compound; space group; theory; result
CaPtAl2; R3m; DFT-r2SCAN; "abs. cross section per particle volume (small sphere in water, 400–700 nm) 34 μm²/μm³; abs. cross section per particle volume (small sphere in water, 700–1350 nm) 8.2 μm²/μm³"
Cs2RhBr6; Fm-3m; r2SCAN+rVV10; "mean atoms-in-molecules (AIM) charge on Cs 0.84 e; mean atoms-in-molecules (AIM) charge on Rh 0.85 e; mean atoms-in-molecules (AIM) charge on Br -0.42 e"